## ordered Hf0.5Ti0.5Se1.25Te0.75 (Pm), atomically thin sheet, 3-layer-thick film
HSE06+D3(BJ) results
workfunction: 4.97 eV

## Co2 Fe3(110) surface (P4/mmm), 4.0 Å thick layer
HSE results
workfunction: 4.59 eV

## Hf2 In3 Zr1, film with its surfaces parallel to the (010) planes, ~13 Å thick ({110} of the parent tetragonal lattice)
HSE results
workfunction: 3.98 eV

## In1 Ti8(100) surface (I4/mmm), 4.4 Å thick layer
GGA-PBEsol results
workfunction: 3.59 eV

## MgAu6Zn5 (Immm), (001) surface, 19.7 Å film
r²SCAN results
workfunction: 4.84 eV

## V2CuGa (P21/m), (010) surface, 7.8 Å film
r2SCAN+rVV10 results
workfunction: 4.08 eV

## C1 Ti1 V1(110) surface (I-42d), 9.7 Å thick layer
v2-sregTM results
remark: doubtful: the cells may be in different spin or electronic states, so their differences needn't come from the stated change
workfunction: 3.22 eV

## Se1 Ti2(001) surface (C2/m), 9.1 Å thick layer
r2SCAN+SOC results
workfunction: 3.43 eV

## Co2 Si1 Zn1, film with its surfaces parallel to the (110) planes, roughly 11 angstroms thick, using the ordered phase's crystallographic axes, outermost cobalt atoms replaced by iridium
HSEsol results
workfunction: 5.05 eV

## C2 Mo1 Sc1, film with its surfaces parallel to the (11-20) planes, roughly 8 angstroms thick, using the ordered phase's crystallographic axes, outermost scandium atoms replaced by yttrium
HSE results
remark: doubtful
workfunction: 3.06 eV

## Fe4 Sc1 Si2(001) surface (P42/mnm), 9.3 Å thick layer
HISS results
remark: doubtful
workfunction: 4.48 eV

## Hf1 S2 Se2 V1 (C2/m), atomically thin sheet, 2-layer-thick film
MVS results
workfunction: 6.23 eV